Calculated properties

p(2×2) asymmetric-dimer structure of clean Si(100), reaction AsH3 → AsH2* + H*, supercell area of 1.18 nm² by r2SCAN+rVV10 -> d$_{TS}$(As–Si) of the bond formed in the reaction 2.38 Å, d$_{TS}$(H–Si) of the bond formed in the reaction 1.98 Å, d$_{TS}$(As–H) of the bond cleaved in the reaction 1.71 Å, lower limit on the imaginary-mode wavenumber at the TS 711 cm⁻¹, ZPE correction to the transition-state energy, relative to the separated reactants -0.04 eV
clean Si$_{0.75}$Ge$_{0.25}$(001)-(2×1), coherently strained to the Si lattice constant (−1.0%), reaction AsH3(g) → AsH2* + H* (dissociative adsorption) at the two atoms of one dimer (bare Si and bare Si), surface supercell of 2.36 nm² by r2SCAN+rVV10 (remark: one random arrangement of the alloy) -> transition-state interatomic distance of the As–Si bond made in the reaction 2.40 Å, transition-state interatomic distance of the H–Si bond made in the reaction 2.14 Å, TS bond length of the As–H bond that is cleaved 1.64 Å, minimum possible magnitude of the imaginary frequency at the saddle point 849 cm⁻¹